With MGGAC, we obtain for RhNi₄Cu₁₅ (space group No. 123) a density of states within about 0.4 eV of the Fermi level of 0.660 states/eV per atom. Calculations on the (100) surface of Bi2Se2Te (space group Immm) (12.7 Å film) with TASK yield an ionization energy of 5.38 eV. With r2SCAN, we obtain for a (11-20)-oriented AlNbCN surface (space group No. 156) (film 4.8 angstroms in thickness) a surface energy of 1.70 J/m2. Calculations on a (001)-oriented Nb₂VAu₂ surface (space group No. 139) (film 22.8 angstroms in thickness) with BLYP yield a surface energy of 0.73 J/m2.